Simulation summary

| Crystal | Symmetry | System | Functional | Remark | Result |
|---|---|---|---|---|---|
| Mg4ZrAg | P4/mmm | - | TM | - | mean density of states in a window of roughly ±0.2 eV centred on E_F 0.531 states/eV per atom |
| tetragonal Ca₂CuO₂F₂ | #139 | - | HSE06 | - | mean density of states in a window of roughly ±0.2 eV centred on E_F 0.084 states/eV per atom |
| cubic HfV₂ | - | same cell size and shape as TaV₂ | LDA | - | mean density of states in a window of roughly ±0.2 eV centred on E_F 1.791 states/eV per atom |
| orthorhombic TiRhPtAu | #47 | same cell size and shape as ZrRhPtAu | r2SCAN | doubtful: the average over energy may be far from the value at the Fermi level itself, and can even change the other way | mean density of states in a window of roughly ±0.2 eV centred on E_F 0.386 states/eV per atom |
| BaNi3 | R-3m | - | OFR2 | - | mean density of states in a window of roughly ±0.2 eV centred on E_F 0.875 states/eV per atom; mean magnitude of the group velocity on the Fermi surface 2.911 10⁵ m/s |
| monoclinic TaNbMoSi₆ | #3 | - | AM05 | - | mean density of states in a window of roughly ±0.2 eV centred on E_F 0.332 states/eV per atom |
| hexagonal AuSb | #194 | - | vdW-DF2 | - | mean density of states in a window of roughly ±0.2 eV centred on E_F 0.510 states/eV per atom; mean magnitude of the group velocity on the Fermi surface 7.588 10⁵ m/s |
| MgPdGa | I4mm | - | LDA | - | mean density of states in a window of roughly ±0.2 eV centred on E_F 0.276 states/eV per atom; mean magnitude of the group velocity on the Fermi surface 8.658 10⁵ m/s |
| orthorhombic Cu₂GeTe₃ | #44 | -2.25% strain applied along the [001] axis | LDA | - | mean density of states in a window of roughly ±0.2 eV centred on E_F 0.180 states/eV per atom; ΔE vs. the undeformed cell 1.681 meV per atom; uniaxial normal stress (compression negative) -0.855 GPa |
| hexagonal HfMoP | #189 | - | revTPSS | - | mean density of states in a window of roughly ±0.2 eV centred on E_F 0.386 states/eV per atom |
| orthorhombic La₂Cu₂Sn | #71 | - | BEEF-vdW | - | mean density of states in a window of roughly ±0.2 eV centred on E_F 0.891 states/eV per atom |
| WIr2Ni | I4/mmm | - | r2SCAN | - | mean density of states in a window of roughly ±0.2 eV centred on E_F 0.859 states/eV per atom; mean magnitude of the group velocity on the Fermi surface 3.621 10⁵ m/s |